Compound & Space group & Method & Remark & Formation energy from the elements [eV atom⁻¹] \\
\hline
AuAgCs$_{2}$Cl$_{4}$F$_{2}$ & Fmmm, No. 69 & SevenNet-l3i5+D3(BJ) (machine-learned potential) & - & -1.40 \\
TiSn$_{2}$Se$_{6}$ & P$\bar{3}$1m, No. 162 & r²SCAN+rVV10 & doubtful: it includes the strain energy of another functional's geometry & -0.65 \\